Simulation summary

[DFT (PBEsol)] trigonal Si₃C (P3m1, #156), N-for-C substitution, 1 in every 9 substituted: density of states N(E) averaged over approximately E_F ± 0.4 eV = 0.239 states/eV per atom
[MACE-MPA-0 (machine-learned potential)] monoclinic Ag₂ZnSnO₄ (C2/m, #12): K_0 = 106 GPa
[DFT (PBEsol)] orthorhombic Sn₂SiGeO₈ (Imm2, #44): average electron effective mass = 0.23 m0
[r2SCAN+rVV10] SnPtS4 (P2/m), As substituting for S (next to 1 Pt and 2 Sn), under -2.25% of biaxial strain in the (001) plane ({10-10} on the underlying hexagonal axes), 12.5% As: calculated largest energy gap near the Fermi level = 0.336 eV, calculated energy separation between the highest filled and lowest empty states = 0.000 eV
[PBE+D3(BJ)] rhombohedral Al₂SeS (R3m, #160), free-standing 2D crystal, layer number N = 1 (remark: doubtful): ionisation energy = 6.01 eV
[DFT (PBE)] rhombohedral NiCu₃ (R3̄m, #166): density of states N(E) averaged over approximately E_F ± 0.2 eV = 0.496 states/eV per atom, ⟨v_F⟩ = 5.610 10⁵ m/s
[HSE03] La2Si3N4O3 (P-421m), (100) surface, 3.9 Å film: ionisation energy = 5.10 eV
[DFT (PBEsol)] K2NiF4-type Sr₂MnO₄, neutral O self-interstitial, supercell of 28 atoms: net spin magnetic moment per cell = 0.000 Bohr magnetons, maximum spin magnetic moment on a single atom = 2.241 Bohr magnetons
[DFT (PBEsol)] tetragonal Fe₂RhCo (P4/mmm, #123): average volume per atom = 12.1 A^3/atom
[r2SCAN+D3(BJ)] 2H-gallium(II) sulfide, free-standing 2D crystal, layer number N = 1: CBM depth below vacuum = 3.73 eV
[DFT (PBE)] cubic FeSiAs (F4̄3m, #216), neutral antisite As on the Si sublattice, supercell of 24 atoms: density of states N(E) averaged over approximately E_F ± 0.4 eV = 0.693 states/eV per atom
[DFT (PBE)] δ-Ni₃Sb(100) surface, film thickness 4.3 Å (remark: doubtful): density of states N(E) averaged over approximately E_F ± 0.2 eV = 1.134 states/eV per atom
[DFT (PBEsol)] tetragonal Hf₃Ge₂(100) surface (P4/mbm, #127), film thickness 14.2 Å: E_surf = 2.37 J m-2
[LAK] trigonal Ge₂Si₉C (P3m1, #156), Bi-for-Ge substitution (next to 3 C and 1 Si), 1 in every 6 substituted (remark: doubtful: the average over energy may be far from the value at the Fermi level itself, and can even change the other way): density of states N(E) averaged over approximately E_F ± 0.4 eV = 0.094 states/eV per atom
[DFT (PBEsol)] theta-aluminium oxide (C2/m, #12): shortest interatomic distance = 1.762 Å
[WC] rhombohedral Be₃ZnS₂Se₂(112̄0) surface (R3m, #160), film thickness 3.6 Å: calculated min. direct gap = 3.813 eV